Calculated properties

| Compound | Space group | Case | Theory | Remark | Result |
|---|---|---|---|---|---|
| amorphous Ga-Zn oxide (Ga:Zn = 1:5) | - | Zn atom (bonded to 4 O; 3.44 Å from the defect) at an O vacancy (charge +2; the missing O was bonded to 4 Zn; nearest metals Zn at 2.3 Å, Zn at 2.4 Å, Zn at 2.6 Å, Zn at 3.3 Å and Zn at 3.4 Å) | r2SCAN meta-GGA | such values missed their lab check; a learned potential made the glass; the sign means little, as η is near 1 | electric quadrupole interaction constant C_Q(⁶⁷Zn) -29.4 MHz; ηQ 0.98 |
| gaseous Rh(CO)2 | - | name: dicarbonylrhodium | binary-encounter-Bethe (BEB) theory on G0W0 levels//ωB97X-D3(BJ) | not checked against measurements | rate coefficient for ionization by electron impact (Maxwell–Boltzmann distribution, k_BT_e = 2 eV) 7.2e-16 m³/s; rate coefficient for ionization by electron impact (Maxwell–Boltzmann distribution, k_BT_e = 3 eV) 4.3e-15 m³/s; rate coefficient for ionization by electron impact (Maxwell–Boltzmann distribution, k_BT_e = 5 eV) 2.2e-14 m³/s; rate coefficient for ionization by electron impact (Maxwell–Boltzmann distribution, k_BT_e = 10 eV) 9.6e-14 m³/s |
| S diffusion along the coincidence interface of Ir(111) with O-terminated α-quartz SiO2(0001) | - | matched at 13:4 surface cells, rotated by 13.9°, SiO2 strained by -0.4% and -0.4% | r2SCAN meta-GGA | this method missed its lab check; an idealized interface | migration energy of the S–vacancy pair on Ir sites along [-101] 2.61 eV; migration energy of the S–vacancy pair on Ir sites along [1-21] 2.61 eV; barrier to sulfur migration by an interstitial or interstitialcy mechanism along [-101] 1.60 eV; barrier to sulfur migration by an interstitial or interstitialcy mechanism along [1-21] 1.60 eV |
| bilayer of a-HfO2 on top of a-Al2O3 | - | O vacancy with added F (charge +1; 0.1 Å into the amorphous Al2O3 from the interface; nearest its centre are F at 0.0 Å, Al at 1.9 Å and Hf at 2.1 Å) in a stack | PBEsol on HSE06 geometries | atoms' shifts narrowly missed their lab check; one small model of the interface; includes a wider rearrangement of the stack; atoms move off their sites | defect-induced Al 2p XPS binding energy shift in the initial-state approximation for the one atom of the lower-valued of 2 types located 3.3 Å from the center of the defect -0.08 eV; initial-state Al 2p core-level shift (CLS) in binding energy due to the defect for a single atom at 3.3 Å from its centre (higher in value of 2 inequivalent sites there) 0.04 eV; defect-induced initial-state ΔEB(O 1s) for one atom at a distance of 3.3 Å from the defect center 0.09 eV |
| zinc blende GaAs | No. 216 | defect pair of O replacing As and an interstitial H atom (O_As–H_i), charge +1, spin 1/2, about Cs symmetry, nucleus: Ga with 1 H at 2.26 Å and 3 As at 2.43 to 2.45 Å, with the most spin | HSE06 hybrid DFT | this charge is never the stable one; the isotropic part lacks core polarization | isotropic hf interaction constant a of ⁶⁹Ga 916 MHz; anisotropic part (A∥ − a_iso)/2 of the ⁶⁹Ga hyperfine interaction 96.7 MHz |
| the reaction SiH3Cl* → SiH2Cl* + H* on Si-terminated CoSi2(111) precovered with 1.8 PF3 per nm² | - | 1.12 nm² cell | optB88-vdW//rev-vdW-DF2 | the same calculation in rev-vdW-DF2 missed its lab check on clean surfaces' barriers; the saddle is mainly another motion than the bond's breaking; DFT didn't follow the whole path | reaction barrier measured from the adsorbed reactant 0.65 eV; reverse reaction barrier with respect to separately adsorbed products 1.32 eV |
| ZrSiO4 | I41/amd | vacancy of Si next to interstitial H, charge -3, C1 but nearly Cs symmetry, local vibrational mode: the only one, mainly a stretch of O-H | RPBE at r2SCAN's lattice | - | harmonic vibrational wavenumber 3245 cm⁻¹ |
| the aqueous cleavage of the Si-Si bond of SiF3-SiH2OH (a cluster model of silicon) by water | - | 3 further explicit waters, in pure water, associative path | ωB97M-V/SMD//B3LYP-D4 | this method missed its lab check | product-complex free energy at 25 °C, referenced to the free reactants -112.5 kJ/mol |
| solid Os(C8H10O)(acac)2 (C8H10O has SMILES C1=CC2CC=CC(C1)O2) | - | molecular crystal, space group P-1, 2 formula units per primitive cell, hypothetical packing copied from the Ru analogue | PBE0-D4//rev-vdW-DF2 | the same calculation in rev-vdW-DF2 missed its lab check on differences between like compounds; melting and decomposition are ignored; this method overstates metal-organics' vapor pressures, on average over tenfold | decadic logarithm of the saturation pressure p_sat in Pa at 25 °C -3.1; decadic logarithm of the saturation pressure p_sat in Pa at 125 °C 2.2; decadic logarithm of the saturation pressure p_sat in Pa at 175 °C 4.0; decadic logarithm of the saturation pressure p_sat in Pa at 225 °C 5.4; T_sub(P_vap = 1 Torr) 395 K |
| the reaction SiH2Br2* → SiHBr2* + H* on Si-terminated C49-TiSi2(021) (axes a < c < b) | - | - | optB88-vdW//rev-vdW-DF2 | the same calculation in rev-vdW-DF2 missed its lab check; the path may rise further; only an estimate, as no saddle converged | reaction barrier measured from the adsorbed reactant 0.44 eV; apparent activation barrier, referenced to the gas-phase reactant -0.05 eV |
| reaction SnCl3(NCO)(g) + e⁻ → SnCl2(NCO)⁺(g) + Cl(g) + 2e⁻ | - | - | CCSD(T)//ωB97X-D3(BJ) | not checked against measurements | reaction threshold energy from thermochemistry at 0 K 12.22 eV |
| wurtzite InN | P63mc | Pd on In's site | r2SCAN meta-GGA | - | Q_Bader(Pd), q = +3 0.56 e; Q_Bader(Pd), q = +1 0.91 e; Q_Bader(Pd), q = 0 0.82 e |
| amorphous ternary oxide containing gallium and zinc in a mole ratio of 1 to 1 | - | Zn atom (bonded to 4 O; to 6 O without the defect; 3.34 Å from the defect) at interstitial H (charge -1; as a hydroxyl; nearest metals Zn at 2.3 Å, Zn at 2.4 Å, Ga at 2.6 Å, Zn at 2.9 Å and Ga at 2.9 Å) | r2SCAN meta-GGA | such values missed their lab check; a learned potential made the glass; metals trap two of the electrons; includes a lasting rearrangement of the glass | electric quadrupole interaction constant C_Q(⁶⁷Zn) -14.7 MHz; ηQ 0.86 |
| grain-boundary diffusion of Ga along the Σ11 (113)[1-10] symmetric tilt boundary of fcc Cu | - | - | DFT (PBEsol) | the same calculation in r2SCAN missed its lab check | sum of migration energy along [1-10] and any defect formation energy 1.36 eV; sum of migration energy along [33-2] and any defect formation energy 1.84 eV; activation energy difference relative to bulk diffusion, along the easiest direction -0.61 eV; Ea,gb(min) − Ea,bulk + ΔE_seg -0.73 eV |
| acidic Si–Ge hydrolysis (cluster: SiH(OH)2-GeH3, model for: SiGe, etchant: aq. H3O⁺) | - | 3 further explicit waters, etchant at 1 mol/L, direct path with no adduct | PBE0-D3(BJ)/SMD//B3LYP-D4 | this method missed its lab check; probably too high, as the hydronium must stay beside the bond; ωB97M-V's barriers for Ge and SiGe are far above those from measured etch rates | ΔG‡ at 25 °C (maximum rise in G from the reactants or any prior minimum) 121.0 kJ/mol; log10 of the Eyring rate constant per bond (s⁻¹) at 25 °C and 1 M etchant -8.4 |
| α-Al2O3 | No. 167 | defect pair of F replacing O and Ga replacing Al (F_O–Ga_Al), charge 0, spin 1/2, about C1 symmetry, nucleus: O with 3 Al at 1.85 to 1.98 Å and 1 Ga at 2.02 Å, 2.02 Å from the atom with the most spin | r2SCAN on HSE06 geometries | this charge is never the stable one | ¹⁷O quadrupole coupling constant 2.17 MHz; net spin within the atom's Voronoi cell 0.012 electrons |
| 4H-SiC | - | defect pair of Be replacing Si and an interstitial O atom (Be_Si–O_i), in its lowest form at each charge | HSE06 hybrid DFT | its two charges lie on unlike sites or axes; a charge isn't stable at this strain; not checked against measurements | thermodynamic transition level ε(-1/-2) relative to the valence band maximum under -2% biaxial strain in the (001) plane 1.514 eV |
| a shorted capacitor of wurtzite Al0.75Y0.25N (0001) between Zr(0001) electrodes | - | 8 cation planes thick, ordered alloy with zigzag chains of the rarer cation, hcp Zr strained to fit the film, single domain | LDA on r2SCAN+rVV10 geometries | not checked against measurements; an interface reacted; a band edge is near the Fermi level in r2SCAN+rVV10, so carriers may spill into the film | Ez in the film (+z along the out-of-plane polarization) 6.1 MV/cm |
| fcc Rh(111) / melt-quenched Ta2N (≈ 10 Å) / fcc Rh(111) trilayer | - | the lowest in energy of 3 small samples, listed from the bottom up, close-packed rows parallel, the two leads aligned | r2SCAN meta-GGA | a learned potential made the glass; the film has at least partly crystallized | mean Bader charge of the interlayer's Ta atoms 1.15 e; mean Bader charge of the interlayer's N atoms -1.74 e |
| TiN(111), with a full layer of O in the places of the next N, and H on one O in three | - | reaction O-H* + Si2Cl6 → O-Si(SiCl3)Cl2* + HCl (first ligand exchange; SiCl3 = trichlorosilyl), 0.93 nm² cell | rev-vdW-DF2//r2SCAN+rVV10 | not checked against measurements | precursor-state adsorption energy before reaction (negative = bound) -0.61 eV; energy of the separated products relative to the separated reactants -0.29 eV; reaction energy for the lowest-energy site found, between separated reactants and separated products -0.43 eV; pre-desorption reaction energy, from separated reactants to adsorbed products -0.74 eV; E_des (product) 0.45 eV |
| SiHOC(CH3)(CHC(CH3)(O)) adsorbed on Ir(100) | - | - | rev-vdW-DF2 | - | Bader charge on the adsorbate (net) 0.32 e; work function shift on adsorption at 1 adsorbate per 1.19 nm² -0.68 eV; wavenumber of the stiffest harmonic adsorbate mode 3044 cm⁻¹ |
| gaseous PtCl2 | - | name: platinum dichloride | G0W0@ωB97X-D3(BJ)//ωB97X-D3(BJ) | not checked against measurements | EB of occupied level 1 (numbered from the HOMO, degenerate levels grouped) 10.6 eV; EB of occupied level 2 (numbered from the HOMO, degenerate levels grouped) 10.9 eV; EB of occupied level 3 (numbered from the HOMO, degenerate levels grouped) 11.0 eV; EB of occupied level 4 (numbered from the HOMO, degenerate levels grouped) 11.0 eV; EB of occupied level 5 (numbered from the HOMO, degenerate levels grouped) 11.9 eV; EB of occupied level 6 (numbered from the HOMO, degenerate levels grouped) 12.0 eV |
| the gas-phase reaction Ru(C2H5)Cp(CO)2 + SiH3OH → Ru(OSiH3)Cp(CO)2 + C2H6 | - | second reactant: a molecular model of a lone silanol, in its smallest model; surface modeled: silica | r2SCAN-D4//ωB97X-D3(BJ) | not checked against measurements | ΔHTS (298 K, singlet, step 1 of 2, vs. separated reactants) 149.6 kJ/mol |
| monoclinic (P21/c) Hf0.5Zr0.5O2 with N on 3.12% of the anion sites and F on 3.12% of the anion sites | - | stress-free, one quasi-random Hf16Zr16O60N2F2 cell | DFT-LDA | not checked against measurements | E − E_Pca2_1 -50.4 meV per formula unit |
| interstitial H near the HfO2/Ga-terminated GaAs(001) interface | - | 0.1 Å into the GaAs from interface 2, the lower cation-terminated (001) face of GaAs against HfO2, bonded to 1 O at charge +1, bonded to 1 Ga + 1 Hf at charge -1 | HSE06 hybrid DFT | one site in one model; a metastable level; the H stays a proton, with its electrons on the stack's own atoms; this method missed its lab check | 0/-1 CTL referenced to the VBM of amorphous HfO2 3.10 eV; trap level (0/-1) below EC of a-HfO2 2.45 eV |
| amorphous In-Ga oxide (In:Ga = 2:1) | - | O atom (neighbours Ga at 1.91 Å (which has 4 O), In at 2.15 Å (4 O), In at 2.23 Å (6 O), In at 2.30 Å (5 O); 2.61 Å from the defect) at an O vacancy with one H 2.6 Å away (charge -1; as H on metal; the missing O was bonded to 3 In and 1 Ga; the metals nearest to the vacant site are In at 1.7 Å, Ga at 2.2 Å, In at 2.2 Å, Ga at 2.5 Å and Ga at 3.5 Å) | r2SCAN meta-GGA | not checked against measurements; a learned potential made the glass; metals trap two of the electrons, and in HSE06 such forms are almost never as stable as charge +1; without the cell's charged background, about 0.2 eV higher per unit of positive charge; with the core hole its sign may differ | initial-state O 1s core-level binding energy shift relative to the O average in the defect-free film 0.45 eV; change in the atom's initial-state O 1s binding energy on introducing the defect 0.67 eV |
| hydroxylated (101) face of α-cristobalite SiO2 with 4.9 OH nm⁻² present as single silanols | - | band of the scissor of OH2 bonded to Mg (one mode per cell) at the reacting site before the step Mg-O-H* + Hf(NMe2)4 → Mg-O-Hf(NMe2)3* + HNMe2 (earlier: MgCp2 binds at O-H and loses Cp as CpH, then H2O replaces the grafted group's Cp with OH, releasing CpH), 1.6 nm² cell | rev-vdW-DF2 | such values missed their lab check in r2SCAN+rVV10; other bonds also changed, which the equation doesn't show | ω_harm 1581 cm⁻¹ |
| pristine (-111) facet of monoclinic-phase ZrO2 | - | ordered monolayer of the thiol C11H24OS (R-SH → RS* + H*, R = 11-hydroxyundecyl, H* on a surface anion), 2.25 molecules per nm², 1 per cell | r2SCAN+rVV10 on rev-vdW-DF2 geometries | this kind of calculation missed its lab check; such changes were mostly too negative | WF shift vs. uncoated substrate (flat-band vacuum-level step) -1.22 eV |
| bare MgO(100) | - | C atom (in a molecule with no bond to the surface; bonded to 3 C and Ru; one of 2 alike) of intact adsorbed Ru(EtCp)2, coverage 0.71 per nm² | HSE06 ΔSCF on r2SCAN+rVV10 geometries | its lab check passed, but had no case like this | C 1s binding energy (referenced to the vacuum level of the adsorbate-free surface, calibrated to one measured line) 289.39 eV |
| wurtzite AlN | - | defect pair of Ti replacing Al and Y replacing Al (Ti_Al–Y_Al), charge -1, spin 1, about Cs symmetry, nucleus: Ti with 5 N at 2.04 to 2.69 Å, part of the defect and with the most spin | r2SCAN on HSE06 geometries | transition-metal guests' couplings missed their lab check; much of the isotropic part may be the PAW potential's error; the orbital term is left out, and may be large; in a test radical the isotropic part was over 25% off the all-electron value | ⁴⁷Ti isotropic hyperfine coupling constant 14.7 MHz |
| individual Ti atom on an uncovered InP(110) substrate | - | - | r2SCAN+rVV10 | this method missed its lab check on metal adatoms; the adatom is metastable, as it's lower once it enters or rearranges the surface; it lies within the top layers, so is no ordinary adatom | energy change on adsorbing an isolated atom on the surface (negative if bound) -3.999 eV |
| transition state of the gas-phase abstraction Ru(EtCp)2 + F → Ru(cyclo[C(CHCH3)CHCHCHCH])(EtCp) + HF | - | doublet path | ωB97X-D3(BJ) | - | breaking carbon–hydrogen bond distance 1.32 Å; order of the breaking carbon-hydrogen bond from Mayer analysis 0.54; forming F–H bond length 1.21 Å; Mayer bond order (MBO) of the F–H bond being formed 0.40 |